Simulation summary

| Formula | Space group | Method | Remark | max. long-lived d moment (PM state) [μB] | Instantaneous d-shell moment (maximum over sites) [μB] |
|---|---|---|---|---|---|
| NbCrBa₂O₆ | No. 225 | PBEsol+DMFT | not the ground state | 2.903 | 3.059 |